Simulation summary

At the r2SCAN with semicore states level, an O atom (bonded to 3 In and 1 Zn at 1.98 to 2.41 Å) in non-crystalline InGaZnO4 formed by cooling at 270 kelvin per picosecond (defect-free quenched configuration #6) (remark: such values missed their lab check; a learned potential made the glass) shows a quadrupole coupling C_Q of ¹⁷O of -2.40 MHz.